Relaxed structures from a DFT study of interstitial H at the Ga core of the perfect 60° dislocation in GaAs (F-43m)

They can include metastable forms and reference structures, such as a clean host or a free molecule. Learned potentials proposed many of the starting structures, and made any amorphous part.

The defect in the perfect supercell (As288Ga288H, charge +1), relaxed in r2SCAN:
577
Lattice="20.8284 -19.6372 0 20.8284 19.6372 0 0 0 16.0337" pbc="T T T"
As 20.832 -17.181 0.001
Ga 23.149 -16.362 0.002
As 16.198 -13.907 0.001
As 23.144 -13.909 0.001
Ga 18.517 -13.088 0
Ga 25.459 -13.091 0.001
As 11.568 -10.632 0.001
As 18.513 -10.636 0.001
As 25.456 -10.637 0.001
Ga 13.883 -9.817 0.001
Ga 20.829 -9.818 0.001
Ga 27.771 -9.821 0.001
As 13.884 -7.364 0.001
As 20.827 -7.365 0.001
As 27.768 -7.365 0
Ga 30.082 -6.552 0
Ga 9.255 -6.544 0.001
Ga 16.199 -6.546 0.001
Ga 23.141 -6.547 0.001
As 9.256 -4.091 0.002
As 16.198 -4.093 0.001
As 23.14 -4.093 0.001
As 30.081 -4.093 0
As 37.035 -4.099 -0.002
Ga 4.631 -3.273 0.003
Ga 11.571 -3.274 0.001
Ga 18.512 -3.275 0.001
Ga 25.453 -3.274 0
As 4.631 -0.819 0.003
As 11.571 -0.82 0.001
As 18.511 -0.82 0.001
As 25.45 -0.819 0
As 39.35 -0.824 -0.002
Ga 0.014 0.004 0.001
Ga 6.946 0 0.002
Ga 13.885 -0.002 0.001
Ga 20.824 -0.002 0
Ga 27.758 0.005 0
As 6.943 2.454 0.002
As 13.884 2.452 0.001
As 20.825 2.452 0.001
Ga 9.258 3.271 0.001
Ga 16.198 3.269 0.001
Ga 23.136 3.273 0
As 9.256 5.725 0.001
As 16.198 5.724 0.001
As 23.139 5.727 0.001
Ga 11.571 6.541 0.001
Ga 18.512 6.54 0.001
Ga 25.451 6.547 -0.001
Ga 32.389 6.554 0
As 11.569 8.997 0.001
As 18.513 8.995 0.002
As 25.454 9.001 0.001
Ga 13.884 9.809 0.002
Ga 20.827 9.814 0.002
Ga 27.767 9.821 0.001
As 13.883 12.267 0.001
As 20.829 12.27 0.004
As 27.769 12.274 0.002
Ga 16.199 13.075 0.001
Ga 23.143 13.089 0.003
As 23.145 15.544 0.004
Ga 18.525 16.355 0.008
H 35.344 -0.448 1.056
Ga 19.683 -16.356 2.006
As 19.673 -13.906 2.006
As 26.614 -13.91 2.006
Ga 15.042 -13.089 2.007
Ga 21.99 -13.089 2.006
As 15.041 -10.637 2.004
As 21.986 -10.636 2.005
As 28.927 -10.639 2.005
Ga 10.409 -9.815 2.005
Ga 17.357 -9.818 2.005
Ga 24.301 -9.819 2.005
As 10.412 -7.362 2.005
As 17.356 -7.365 2.005
As 24.299 -7.364 2.005
As 31.238 -7.369 2.006
Ga 33.552 -6.562 2.005
Ga 12.727 -6.546 2.005
Ga 19.67 -6.547 2.005
Ga 26.612 -6.547 2.005
As 5.786 -4.091 2.007
As 12.727 -4.092 2.005
As 19.669 -4.093 2.005
As 26.612 -4.092 2.004
As 33.547 -4.098 2.008
Ga 35.888 -3.399 2.038
Ga 8.1 -3.273 2.006
Ga 15.041 -3.274 2.005
Ga 21.983 -3.274 2.005
Ga 28.924 -3.275 2.007
As 1.163 -0.819 2.009
As 8.101 -0.819 2.006
As 15.041 -0.82 2.005
As 21.981 -0.82 2.004
As 28.921 -0.819 2.003
Ga 3.479 0.001 2.006
Ga 10.415 -0.001 2.006
Ga 17.354 -0.002 2.005
Ga 24.292 0 2.004
Ga 31.222 0.026 2.019
Ga 38.309 0.025 2.038
As 3.474 2.455 2.006
As 10.414 2.453 2.005
As 17.354 2.452 2.005
As 24.294 2.454 2.004
As 31.22 2.469 2.001
As 38.187 2.465 2.008
Ga 5.789 3.273 2.006
Ga 12.728 3.269 2.005
Ga 19.667 3.27 2.005
Ga 26.604 3.277 2.004
Ga 33.524 3.281 2.019
As 12.727 5.724 2.005
As 19.669 5.724 2.005
As 26.608 5.729 2.004
As 33.553 5.732 2.003
Ga 8.1 6.543 2.005
Ga 15.041 6.54 2.005
Ga 21.981 6.544 2.005
Ga 28.919 6.551 2.004
As 15.041 8.996 2.006
As 21.983 8.998 2.006
As 28.924 9.003 2.004
Ga 10.412 9.811 2.005
Ga 17.356 9.809 2.006
Ga 24.297 9.818 2.006
As 17.358 12.266 2.008
As 24.299 12.272 2.007
Ga 19.673 13.083 2.009
Ga 26.613 13.092 2.006
As 19.677 15.54 2.011
Ga 21.993 16.363 2.009
As 36.056 -0.951 2.323
As 20.833 -17.181 4.012
Ga 23.149 -16.361 4.011
As 16.2 -13.907 4.01
As 23.144 -13.908 4.01
Ga 18.517 -13.088 4.011
Ga 25.46 -13.091 4.01
As 11.568 -10.634 4.008
As 18.514 -10.636 4.01
As 25.457 -10.637 4.01
Ga 13.883 -9.817 4.009
Ga 20.829 -9.818 4.01
Ga 27.771 -9.821 4.01
As 13.884 -7.364 4.009
As 20.827 -7.365 4.009
As 27.769 -7.365 4.009
Ga 30.082 -6.551 4.011
Ga 9.255 -6.544 4.009
Ga 16.198 -6.546 4.009
Ga 23.141 -6.547 4.009
As 9.256 -4.091 4.01
As 16.198 -4.093 4.009
As 23.14 -4.092 4.008
As 30.081 -4.094 4.01
Ga 4.631 -3.273 4.011
Ga 11.571 -3.274 4.01
Ga 18.512 -3.274 4.009
Ga 25.453 -3.274 4.008
Ga 32.393 -3.282 4.018
As 4.631 -0.818 4.012
As 11.571 -0.82 4.01
As 18.511 -0.82 4.009
As 25.451 -0.819 4.007
As 32.386 -0.823 4.008
Ga 0.039 0.003 4.028
Ga 6.946 0 4.01
Ga 13.884 -0.002 4.009
Ga 20.824 -0.002 4.008
Ga 27.761 0.002 4.008
As 6.943 2.454 4.01
As 13.884 2.452 4.009
As 20.824 2.452 4.009
As 27.761 2.456 4.008
As 34.713 2.466 4.008
Ga 9.258 3.271 4.01
Ga 16.198 3.269 4.009
Ga 23.136 3.273 4.008
Ga 30.068 3.283 4.016
Ga 37.033 3.28 4.019
As 9.256 5.725 4.01
As 16.198 5.724 4.01
As 23.138 5.727 4.009
As 30.079 5.734 4.008
Ga 11.57 6.54 4.01
Ga 18.512 6.54 4.009
Ga 25.45 6.548 4.009
Ga 32.392 6.552 4.009
As 11.569 8.996 4.01
As 18.513 8.995 4.011
As 25.453 9.001 4.01
Ga 13.883 9.809 4.01
Ga 20.826 9.814 4.011
Ga 27.766 9.821 4.009
As 13.884 12.266 4.012
As 20.829 12.27 4.013
As 27.769 12.274 4.01
Ga 16.208 13.051 4.028
Ga 23.143 13.089 4.011
As 23.145 15.545 4.013
Ga 18.533 16.349 4.021
As 37.051 -4.133 4.052
As 39.388 -0.828 4.052
Ga 34.674 0.027 4.119
Ga 19.678 -16.36 6.016
As 19.672 -13.908 6.015
As 26.615 -13.91 6.014
Ga 15.04 -13.087 6.015
Ga 21.988 -13.09 6.014
As 15.041 -10.635 6.013
As 21.985 -10.636 6.014
As 28.927 -10.639 6.014
Ga 10.409 -9.815 6.012
Ga 17.356 -9.817 6.014
Ga 24.3 -9.819 6.014
As 10.412 -7.362 6.013
As 17.356 -7.364 6.013
As 24.298 -7.365 6.013
As 31.24 -7.368 6.014
Ga 33.554 -6.556 6.016
Ga 12.727 -6.545 6.013
Ga 19.67 -6.546 6.013
Ga 26.611 -6.548 6.013
As 5.786 -4.091 6.016
As 12.727 -4.092 6.013
As 19.669 -4.093 6.013
As 26.61 -4.093 6.013
As 33.554 -4.098 6.018
Ga 8.1 -3.272 6.014
Ga 15.041 -3.274 6.013
Ga 21.982 -3.274 6.012
Ga 28.922 -3.274 6.014
Ga 35.867 -3.288 6.034
As 1.176 -0.821 6.03
As 8.1 -0.818 6.015
As 15.041 -0.82 6.013
As 21.981 -0.82 6.012
As 28.919 -0.819 6.011
Ga 3.487 0.001 6.021
Ga 10.415 -0.001 6.014
Ga 17.354 -0.002 6.013
Ga 24.293 0 6.011
Ga 31.226 0.005 6.016
Ga 38.197 0.007 6.034
As 3.474 2.455 6.015
As 10.414 2.453 6.014
As 17.354 2.452 6.013
As 24.293 2.454 6.012
As 31.235 2.458 6.011
As 38.189 2.458 6.018
Ga 5.789 3.273 6.015
Ga 12.728 3.269 6.014
Ga 19.667 3.27 6.013
Ga 26.603 3.276 6.012
Ga 33.544 3.284 6.016
As 12.727 5.724 6.014
As 19.668 5.724 6.014
As 26.608 5.729 6.012
As 33.553 5.734 6.011
Ga 8.101 6.544 6.014
Ga 15.04 6.539 6.014
Ga 21.981 6.544 6.013
Ga 28.919 6.551 6.012
As 15.041 8.995 6.015
As 21.983 8.999 6.015
As 28.924 9.004 6.013
Ga 10.412 9.813 6.014
Ga 17.358 9.801 6.021
Ga 24.296 9.819 6.014
As 17.365 12.254 6.03
As 24.298 12.273 6.016
Ga 19.675 13.082 6.021
Ga 26.612 13.092 6.014
As 19.68 15.538 6.027
Ga 21.994 16.361 6.021
As 35.883 -0.828 6.058
As 20.831 -17.182 8.02
Ga 23.147 -16.363 8.019
As 16.199 -13.906 8.017
As 23.144 -13.909 8.018
Ga 18.515 -13.088 8.018
Ga 25.459 -13.092 8.018
As 11.568 -10.632 8.015
As 18.513 -10.636 8.018
As 25.456 -10.638 8.018
Ga 13.883 -9.815 8.016
Ga 20.828 -9.818 8.018
Ga 27.77 -9.821 8.018
As 13.884 -7.363 8.017
As 20.827 -7.364 8.017
As 27.768 -7.366 8.017
Ga 9.254 -6.543 8.016
Ga 16.199 -6.545 8.017
Ga 23.141 -6.547 8.017
Ga 30.081 -6.55 8.018
As 9.256 -4.09 8.018
As 16.198 -4.092 8.018
As 23.139 -4.093 8.017
As 30.08 -4.093 8.017
As 37.032 -4.1 8.03
Ga 4.632 -3.273 8.021
Ga 11.571 -3.274 8.018
Ga 18.512 -3.274 8.017
Ga 25.451 -3.274 8.016
Ga 32.391 -3.275 8.018
As 4.636 -0.819 8.025
As 11.571 -0.82 8.018
As 18.51 -0.82 8.017
As 25.449 -0.819 8.015
As 32.393 -0.819 8.013
As 39.351 -0.821 8.03
Ga 0.009 0.002 8.025
Ga 6.949 0 8.021
Ga 13.885 -0.002 8.018
Ga 20.823 -0.002 8.015
Ga 27.759 0.003 8.013
Ga 34.702 0.007 8.034
As 6.944 2.454 8.019
As 13.884 2.452 8.018
As 20.823 2.452 8.017
As 27.763 2.456 8.014
As 34.711 2.459 8.013
Ga 9.258 3.271 8.018
Ga 16.198 3.269 8.018
Ga 23.135 3.273 8.016
Ga 30.073 3.28 8.014
Ga 37.025 3.279 8.018
As 9.257 5.726 8.018
As 16.198 5.723 8.018
As 23.138 5.727 8.017
As 30.079 5.732 8.014
Ga 11.571 6.541 8.018
Ga 18.512 6.538 8.021
Ga 25.45 6.548 8.016
Ga 32.391 6.554 8.014
As 11.57 8.997 8.018
As 18.515 8.992 8.024
As 25.453 9.002 8.018
Ga 13.884 9.811 8.019
Ga 20.827 9.814 8.021
Ga 27.766 9.822 8.017
As 13.884 12.268 8.02
As 20.83 12.269 8.025
As 27.769 12.275 8.018
Ga 16.199 13.08 8.025
Ga 23.144 13.089 8.022
As 23.146 15.543 8.025
Ga 18.517 16.36 8.026
Ga 19.675 -16.36 10.022
As 19.672 -13.908 10.021
As 26.614 -13.91 10.022
Ga 15.039 -13.084 10.018
Ga 21.988 -13.09 10.022
As 15.041 -10.633 10.02
As 21.985 -10.637 10.022
As 28.927 -10.639 10.022
Ga 10.408 -9.811 10.017
Ga 17.356 -9.816 10.021
Ga 24.299 -9.819 10.022
As 10.411 -7.359 10.02
As 17.356 -7.364 10.022
As 24.297 -7.365 10.021
As 31.239 -7.368 10.021
Ga 33.552 -6.553 10.021
Ga 12.727 -6.545 10.021
Ga 19.67 -6.546 10.021
Ga 26.611 -6.548 10.021
As 5.787 -4.092 10.025
As 12.728 -4.091 10.022
As 19.669 -4.093 10.021
As 26.608 -4.093 10.02
As 33.553 -4.095 10.019
Ga 8.101 -3.273 10.024
Ga 15.042 -3.274 10.022
Ga 21.982 -3.274 10.021
Ga 28.919 -3.274 10.018
Ga 35.866 -3.282 10.028
As 1.161 -0.819 10.028
As 8.103 -0.819 10.025
As 15.041 -0.82 10.022
As 21.978 -0.82 10.02
As 28.917 -0.819 10.015
As 35.878 -0.825 10.01
Ga 3.477 0.001 10.026
Ga 10.416 -0.001 10.023
Ga 17.355 -0.002 10.022
Ga 24.288 0 10.016
Ga 31.225 0.005 10.008
Ga 38.191 0.006 10.028
As 3.474 2.454 10.023
As 10.414 2.453 10.023
As 17.354 2.452 10.022
As 24.292 2.454 10.019
As 31.234 2.459 10.015
As 38.187 2.457 10.019
Ga 5.789 3.273 10.023
Ga 12.728 3.27 10.022
Ga 19.668 3.269 10.022
Ga 26.602 3.277 10.016
Ga 33.544 3.285 10.008
As 12.727 5.724 10.022
As 19.669 5.723 10.024
As 26.607 5.73 10.019
As 33.551 5.736 10.016
Ga 8.1 6.543 10.022
Ga 15.041 6.54 10.022
Ga 21.982 6.543 10.022
Ga 28.918 6.552 10.016
As 15.042 8.995 10.023
As 21.984 8.998 10.024
As 28.924 9.005 10.02
Ga 10.412 9.813 10.022
Ga 17.355 9.811 10.025
Ga 24.297 9.818 10.023
As 17.358 12.268 10.028
As 24.3 12.272 10.025
Ga 19.672 13.087 10.027
Ga 26.613 13.092 10.024
As 19.673 15.544 10.029
Ga 21.988 16.363 10.027
As 20.832 -17.182 12.024
Ga 23.148 -16.362 12.026
As 16.199 -13.903 12.022
As 23.143 -13.909 12.026
Ga 18.516 -13.087 12.024
Ga 25.459 -13.092 12.026
As 11.566 -10.625 12.021
As 18.513 -10.635 12.025
As 25.456 -10.638 12.026
Ga 13.884 -9.815 12.024
Ga 20.829 -9.818 12.026
Ga 27.77 -9.821 12.026
As 13.884 -7.363 12.026
As 20.827 -7.364 12.026
As 27.768 -7.366 12.025
Ga 30.081 -6.551 12.024
Ga 9.255 -6.544 12.027
Ga 16.199 -6.545 12.026
Ga 23.141 -6.547 12.025
As 9.257 -4.091 12.028
As 16.199 -4.092 12.026
As 23.139 -4.093 12.025
As 30.077 -4.094 12.022
As 37.029 -4.095 12.032
Ga 4.631 -3.273 12.029
Ga 11.571 -3.274 12.027
Ga 18.512 -3.274 12.026
Ga 25.451 -3.275 12.024
Ga 32.386 -3.275 12.013
As 4.631 -0.819 12.029
As 11.572 -0.82 12.027
As 18.511 -0.82 12.026
As 25.442 -0.82 12.021
As 32.386 -0.818 12.011
As 39.345 -0.82 12.032
Ga 0.006 0.002 12.03
Ga 6.946 0 12.028
Ga 13.885 -0.002 12.027
Ga 20.824 -0.002 12.026
Ga 27.747 0.005 12.009
Ga 34.695 0.012 11.971
As 6.943 2.454 12.027
As 13.884 2.452 12.026
As 20.825 2.452 12.026
As 27.759 2.458 12.02
As 34.708 2.465 12.011
Ga 9.258 3.271 12.027
Ga 16.198 3.269 12.026
Ga 23.136 3.272 12.024
Ga 30.068 3.283 12.011
Ga 37.024 3.284 12.013
As 9.256 5.725 12.026
As 16.198 5.724 12.027
As 23.139 5.726 12.026
As 30.077 5.735 12.02
Ga 11.57 6.541 12.026
Ga 18.512 6.54 12.027
Ga 25.451 6.547 12.024
Ga 32.385 6.564 12.01
As 11.569 8.997 12.026
As 18.513 8.996 12.028
As 25.454 9.001 12.027
Ga 13.884 9.81 12.026
Ga 20.827 9.815 12.028
Ga 27.767 9.821 12.025
As 13.884 12.267 12.024
As 20.829 12.27 12.03
As 27.77 12.274 12.027
Ga 16.198 13.082 12.03
Ga 23.143 13.09 12.029
As 23.144 15.544 12.03
Ga 18.516 16.361 12.033
Ga 19.686 -16.356 14.028
As 19.673 -13.905 14.029
As 26.614 -13.91 14.031
Ga 15.044 -13.085 14.026
Ga 21.99 -13.089 14.03
As 15.042 -10.633 14.03
As 21.985 -10.636 14.03
As 28.926 -10.639 14.03
Ga 10.409 -9.815 14.029
Ga 17.357 -9.816 14.03
Ga 24.3 -9.819 14.03
As 10.412 -7.362 14.031
As 17.356 -7.363 14.03
As 24.297 -7.365 14.03
As 31.237 -7.369 14.029
Ga 33.552 -6.565 14.028
Ga 12.727 -6.545 14.031
Ga 19.671 -6.546 14.03
Ga 26.611 -6.549 14.029
As 5.786 -4.091 14.032
As 12.728 -4.092 14.031
As 19.669 -4.092 14.03
As 26.609 -4.094 14.029
As 33.545 -4.104 14.015
Ga 8.101 -3.273 14.031
Ga 15.042 -3.274 14.031
Ga 21.983 -3.274 14.03
Ga 28.921 -3.278 14.025
Ga 35.852 -3.303 14.032
As 1.162 -0.82 14.032
As 8.101 -0.819 14.032
As 15.042 -0.82 14.031
As 21.981 -0.82 14.03
As 28.891 -0.822 14.017
As 35.89 -0.833 13.959
Ga 3.478 0.001 14.033
Ga 10.415 -0.001 14.031
Ga 17.355 -0.002 14.03
Ga 24.292 0 14.029
Ga 31.183 0.011 13.984
Ga 38.206 0.026 14.032
As 3.473 2.455 14.031
As 10.414 2.453 14.031
As 17.355 2.452 14.03
As 24.293 2.454 14.029
As 31.226 2.465 14.018
As 38.192 2.468 14.015
Ga 5.788 3.273 14.031
Ga 12.728 3.27 14.031
Ga 19.668 3.27 14.03
Ga 26.603 3.276 14.025
Ga 33.525 3.323 13.984
As 12.727 5.724 14.031
As 19.669 5.724 14.031
As 26.608 5.729 14.029
As 33.546 5.761 14.017
Ga 8.1 6.543 14.03
Ga 15.041 6.54 14.031
Ga 21.982 6.544 14.03
Ga 28.919 6.552 14.026
As 15.041 8.996 14.031
As 21.984 8.998 14.032
As 28.924 9.004 14.029
Ga 10.412 9.812 14.03
Ga 17.356 9.81 14.032
Ga 24.297 9.818 14.031
As 17.358 12.267 14.032
As 24.299 12.272 14.033
Ga 19.673 13.085 14.034
Ga 26.613 13.092 14.031
As 19.674 15.542 14.034
Ga 21.99 16.363 14.034
Ga 34.455 0.182 15.599
Ga 32.401 -3.302 16.019
As 32.316 -0.833 16.011
As 27.76 2.457 16.031
As 34.698 2.537 16.011
Ga 30.066 3.284 16.023
Ga 37.055 3.279 16.019
As 30.077 5.734 16.031
